Calculated properties

formula; space group; system; method; remark; result
amorphous SiO2 with 2.1 OSiMe3 and 2.1 OH per nm², with adsorbed O3; -; coverage 0.69 per nm², intact; rev-vdW-DF2//r2SCAN+rVV10; "not checked against measurements; one small patch, and a learned potential made the glass; the surface is metastable, as it has a lower form; at best metastable, as a reacted form is lower in r2SCAN+rVV10"; adsorption energy, defined as E(adsorbate/surface) − E(surface) − E(free adsorbate) -0.22 eV
gas-phase dissociative ionization e⁻ + Ga(iPr)3 → Ga(iPr)2 + iPr⁺ + 2 e⁻; -; -; r2SCAN-D4//ωB97X-D3(BJ); not checked against measurements; 0 K thermochemical limit for the reaction 9.88 eV
HZO; #7; H_{i}–O_{i} complex, polar orthorhombic phase, Hf and Zr in alternate (001) planes, charge -1, on the O site with 2 Hf at 2.04 to 2.14 Å and 1 Zr at 2.17 Å; DFT (r2SCAN); -; "average Bader charge of 2 O atoms 2.8 Å from the defect center (higher-valued of 2 types at that distance) -1.29 e; atoms-in-molecules (AIM) charge of one zirconium atom 2.9 Å from the defect's center 2.67 e; atoms-in-molecules (AIM) charge of one oxygen atom 3.5 Å from the defect's center -1.31 e; atoms-in-molecules (AIM) charge of one oxygen atom 3.6 Å from the defect's center -1.35 e; atoms-in-molecules (AIM) charge of one oxygen atom 3.7 Å from the defect's center -1.31 e; atoms-in-molecules (AIM) charge of one zirconium atom 3.8 Å from the defect's center 2.66 e"
cleavage of the Si–Br bond by water, assisted by HF, in the SiH2(SiH3)–Br cluster model of halogen-etched silicon in aqueous solution; -; 3 further explicit waters, etchant at 1 mol/L, associative path; ωB97M-V/SMD//B3LYP-D4; "this method missed its lab check; the change with temperature is unreliable; rough, as its top isn't a saddle"; "overall free-energy barrier ΔG‡ (80 °C, largest climb from the reactants or any earlier minimum, even an off-pathway one) 45.7 kJ/mol; lg(k/s⁻¹) per bond from Eyring theory at 80 °C and c(etchant) = 1 mol/L 6.1"